Simulation summary

r²SCAN run on monoclinic NiW3Hf2 [C2], at 8 gigapascals finished: average DOS within approximately ±0.2 eV of the Fermi level = 0.766 states/eV per atom
GGA-PBEsol run on tetragonal Zr2PbBa2O7 [I4/mmm], at 10 gigapascals finished: computed VBM–CBM gap = 3.34 eV
MS-B86bl run on Ir4Bi4TeS3 [R3] finished: effective mass of electrons = 0.38 m_0
HSE run on BaIn4Sb2 [C2/m], +2.25% shear strain between [001] and [010] finished: average DOS within approximately ±0.2 eV of the Fermi level = 0.234 states/eV per atom